| Compound | Space group | System | Method | Remark | Result |
|---|---|---|---|---|---|
| MnVS$_4$ | C2/m | - | r²SCAN+rVV10 | - | computed energy band gap 0.00 eV |
| Ba$_2$Ti$_6$O$_{13}$ | C2/m | paired Ba-on-Ti and Ti-on-Ba antisites, charge: 0 | r²SCAN+U | ends as another defect, in which an exchanged atom lies far from the site that it was given | swap energy ΔE$_{swap}$ for two nearby atoms 4.59 eV |
| ordered Mg$_{0.75}$Hg$_{0.25}$Se | Pmn2$_1$ | fluorine-for-selenium substitution, Wyckoff position 4b at (0.24, 0.34, 0.87) | r²SCAN+rVV10 with HSE06 band edges | further charges may be stable | (-/+) thermodynamic transition level above the valence band edge 1.80 eV; (-/+) thermodynamic transition level below the conduction band edge 0.77 eV |
| HfSiO4 | I41/amd | N on O's site next to Ti on Hf's site | PBE0 | N_O–Ti_Hf(+5) may not be converged; the host may rearrange around N_O–Ti_Hf(+5); N_O(+5) may not be converged; the host may rearrange around N_O(+5) | E$_{bind}$ (positive if bound) for N$_{O}$ (q = +5) + Ti$_{Hf}$ (q = 0) ⇌ (N$_{O}$-Ti$_{Hf}$) (q = +5) 0.31 eV |
| strontium aluminum fluoride (SrAlF$_5$) | P2$_1$/c | missing fluorine atom, site multiplicity 4, Wyckoff letter e, coordinates 0.22 0.61 0.85 | r²SCAN with HSE06 band edges | - | FWHM at 300 K of the luminescence from hole capture by a centre of charge 0 0.96 eV |
| ThNiSn(100) surface | F-43m | Ni-terminated, with ThSn beneath, from the bulk band edges | r2SCAN meta-GGA | - | valence band maximum below the vacuum level 4.11 eV |
| Cs$_3$Pr$_2$PmS$_6$ | C2/m | zirconium-for-promethium substitution | DD-RSH-CAM | further charges may be stable; 4f levels left out | (0/+) thermodynamic transition level above the valence band edge 3.31 eV; (0/+) thermodynamic transition level below the conduction band edge 0.40 eV |
| Cd2GeP4 | Pnma | S on P's site, site 4c at 0.1 0.25 0.96, in the growth that favours it most | r²SCAN with HSE06 band edges | further charges may be stable | formation energy with the Fermi level at midgap 0.71 eV |
| Ba$_2$NF | R-3m | neutral missing nitrogen atom, N-rich | r2SCAN meta-GGA | - | energy of formation 2.15 eV |
| Sr$_3$AlSb$_3$ | Cmce | cobalt-for-aluminum substitution | HSE06 hybrid DFT | - | (-/0) thermodynamic transition level above the valence band edge 0.13 eV; (-/0) thermodynamic transition level below the conduction band edge 0.89 eV |
| CeCdCl$_6$ | C2/m | - | HSE06 hybrid DFT | - | computed monolayer bandgap E$_g$ 2.95 eV |
| γ′-tetrairon nitride(110) surface | - | terminated by a half-occupied layer of Fe, with Fe$_2$N beneath | r2SCAN meta-GGA | - | electron work function 4.31 eV |
| ordered Mg$_{0.8}$Zn$_{0.2}$Se | R3m | vanadium-for-magnesium substitution, at (0, 0, 0.4), Wyckoff 3a | r²SCAN+rVV10 with HSE06 band edges | - | (+/2+) thermodynamic transition level above the valence band edge 0.04 eV; (+/2+) thermodynamic transition level below the conduction band edge 3.01 eV; (0/+) thermodynamic transition level above the valence band edge 1.82 eV; (0/+) thermodynamic transition level below the conduction band edge 1.23 eV |
| C$_7$H$_{12}$AgNO$_3$S | C2 | - | r²SCAN+rVV10 | - | exfoliation energy normalised by in-plane area 8.9 meV/Å^2; exfoliation energy 7 meV per atom; interlayer binding energy without relaxation of the isolated layer 10.8 meV/Å^2; ionization potential of the 2D sheet 4.67 eV; depth of the monolayer conduction band minimum below the vacuum level 1.05 eV |
| GeS | P21/m | O on S's site, in the growth that favours it most | r²SCAN+rVV10 with HSE06 band edges | The perfect crystal gains by a distortion that a defect or a carrier set off in another calculation, so it is probably unstable at 0 K, and these numbers are for the undistorted form | defect formation energy at the valence band maximum (q = 0) 0.82 eV; defect formation energy at the valence band maximum (q = -1) 2.16 eV; defect formation energy at the valence band maximum (q = -2) 2.29 eV |
| PdTe$_2$Se$_2$ | C2/m | - | r²SCAN+rVV10 | - | interlayer d-spacing of the bulk 6.54 Å; nearest atom-pair distance across the interlayer gap 3.75 Å |
| K3Ag3As2 | R-3m | interstitial H, in the growth that favours it most | r²SCAN+rVV10 with HSE06 band edges | - | formation energy with the Fermi level at midgap 1.41 eV |
| cubic diamond (carbon) | - | magnesium substitutional paired with the carbon self-interstitial | r2SCAN meta-GGA | Mg_C–C_i(+1) has rearranged away from the named sites | E$_{bind}$ (positive if bound) for Mg$_{C}$ (q = +1) + C$_{i}$ (q = 0) ⇌ (Mg$_{C}$-C$_{i}$) (q = +1) 6.34 eV |
| spinel zinc gallate | Fd-3m | magnesium-for-gallium substitution | r²SCAN with HSE06 band edges | further charges may be stable | zero-phonon transition energy for electron capture by the q = 0 defect 3.45 eV; reorganization energy for electron capture by the q = 0 defect 1.03 eV; average phonon energy for electron capture in charge state 0 55 meV; lower limit of the Huang-Rhys parameter for electron capture at q = 0 18.5; classical barrier height E$_b$ for radiationless electron capture at defect charge 0 1.43 eV; free-to-bound emission peak (radiative electron capture, initial q = 0) 2.42 eV |
| Rb$_2$Sb$_2$Se$_3$S | P1 | hydrogen at an interstitial site, at the allowed chemical potentials that minimize its formation energy | r²SCAN+rVV10 with HSE06 band edges | - | defect formation energy at the valence band maximum (q = +1) 0.10 eV; defect formation energy at the valence band maximum (q = -1) 2.50 eV |
| Rb$_2$Cu$_2$TiS$_4$ | P4$_2$/mcm | hole self-trapping | r2SCAN meta-GGA | no self-trapped carrier was found | E$_{ST}$ 0.00 eV |
| CuSe2Cl | P21/c | - | r²SCAN+rVV10 | - | exfoliation energy normalised by in-plane area 18.7 meV/Å^2; exfoliation energy 86 meV per atom; ionization potential of the 2D sheet 5.67 eV; depth of the monolayer conduction band minimum below the vacuum level 4.73 eV |
| body-centered cubic zirconium(100) surface | - | Zr-terminated, with Zr beneath | r2SCAN meta-GGA | - | outward displacement of the outermost Zr atoms relative to the slab centre -0.11 Å |
| barium metasilicate (BaSiO$_3$) | P2$_1$2$_1$2$_1$ | oxygen self-interstitial, at the allowed chemical potentials that minimize its formation energy | r²SCAN with HSE06 band edges | - | formation energy with the Fermi level at midgap 2.00 eV |